According to r2SCAN+rVV10, polar o-Hf0.5Zr0.5O2 with 12.5% of the cations replaced by Ti ((001) thin film under -2% biaxial strain, one quasirandom Hf14Zr14Ti4O64 supercell) has an ECN of O of 3.4 and an average first-shell bond length of O of 2.101 Å.

At the DFT (r2SCAN) level, N at the Σ11 (332)[1-10] symmetric tilt grain boundary in fcc Cu (segregant areal density 0.83 nm^-2) (remark: this method missed its lab check) shows a most negative segregation energy among the sites, from the most stable site in bulk Cu (negative = attractive) of -0.72 eV.

According to DFT (LDA), gadolinium-doped Hf0.5Zr0.5O2 in the polar Pca2_1 phase, Gd on 12.5% of cation sites with compensating V_O on 3.12% of O sites (epitaxially strained to the (001) plane of the polar phase at +2% biaxial strain, in its own lowest-energy orientation, single Hf14Zr14Gd4O62 SQS) (remark: not checked against measurements; 4f levels left out) has a calculated E_gap (counting any defect levels) of 3.70 eV.

According to DFT (r2SCAN), an O atom (bonded to 2 In and 2 Zn; 3.07 Å from the defect) at interstitial H (charge -1; as a hydroxyl; nearest metals In at 2.3 Å, Zn at 2.3 Å, Zn at 2.6 Å, In at 2.7 Å and In at 2.8 Å) in a-In–Ga–Zn–O with cation ratio In:Ga:Zn = 3:1:1 (remark: not checked against measurements; a learned potential made the glass; it may ionize in a larger cell; metals trap two of the electrons, and in HSE06 such forms are almost never as stable as charge +1; without the cell's charged background, about 0.2 eV higher per unit of positive charge; with the core hole its sign may differ) has an initial-state contribution to the O 1s binding energy shift from the average over O atoms in the defect-free film of 0.24 eV and an initial-state oxygen 1s core-electron binding energy minus that of the same atom without the defect of 0.44 eV.

According to hybrid DFT (HSE06), a N_As center in Al4Sb3As [#215] (alloy with ordered site occupancies) has a N–Al nearest-neighbour bond length for charge 0 of 2.03 Å and a N off-site displacement, q = 0 of 0.01 Å.

At the LAK on r2SCAN geometries level, a Ga atom (bonded to 5 O; 3.50 Å from the defect) at interstitial H (charge -1; as a hydroxyl; nearest metals Ga at 2.4 Å, Ga at 2.5 Å, In at 3.1 Å, Ga at 3.3 Å and Ga at 3.3 Å) in a-In–Ga–Zn–O with cation ratio In:Ga:Zn = 1:2:1 (remark: such values missed their lab check; a learned potential made the glass; metals trap two of the electrons, and in HSE06 such forms are almost never as stable as charge +1; includes a lasting rearrangement of the glass) shows a ⁷¹Ga quadrupolar coupling constant C_Q of -8.7 MHz.

According to PBEsol ΔSCF on HSE06 geometries, an N atom (bonded to 3 Si at 1.66 to 1.85 Å; 1.7 Å from the defect's centre; 3.6 Å into the amorphous Si3N4 from the interface at the N face (000-1) of Al0.25Ga0.75N) at a Si dangling bond (backed by three N) (charge +1; 4.9 Å into the amorphous Si3N4 from the interface at the N face (000-1) of Al0.25Ga0.75N) in a stack of slab of Al0.25Ga0.75N with Si3N4-covered polar faces (remark: atoms' shifts narrowly missed their lab check; one small model of the interface; includes this model's interface dipole) has a N 1s XPS chemical shift relative to the average binding energy inside defect-free Al0.25Ga0.75N of 1.09 eV, an initial-state component of the N 1s binding-energy shift, referenced to the average peak position inside the pristine Al0.25Ga0.75N of 0.55 eV and a total N 1s BE shift minus its initial-state part (ref. mean line inside defect-free Al0.25Ga0.75N) of 0.54 eV.

According to LAK on r2SCAN geometries, an In atom (bonded to 5 O at 2.10 to 2.18 Å) in amorphous In-Zn oxide (In:Zn = 1:2) (defect-free, quenched sample 4) (remark: such values missed their lab check, which had only other elements; a learned potential made the glass) has a C_Q (e²qQ/h) of ¹¹⁵In of 229 MHz.